{"formula": "orthorhombic CaGa2Pr", "sg": "Amm2", "xc": "r²SCAN", "enthalpy of formation [eV/atom]": -0.62}
{"formula": "CuZnAsSe4", "sg": "I-4", "xc": "r2SCAN+rVV10", "enthalpy of formation [eV/atom]": -0.29}